With r2SCAN meta-GGA, we obtain for orthorhombic Ag8 Ti1 V5 [Amm2, No. 38] (remark: doubtful: the cell and its end members may not have kept one structure) an excess enthalpy over a mechanical mixture of I4/mmm Ti₃Ag₄ and I4/mmm V₃Ag₄ of 25.34 meV per atom.